Simulation summary

Within rev-vdW-DF2, the (010) surface of LaAs2 (P21/c) (6.8 Å film) (remark: doubtful: it includes the strain energy of another functional's geometry) is found to have a surface formation energy of 0.8 J/m².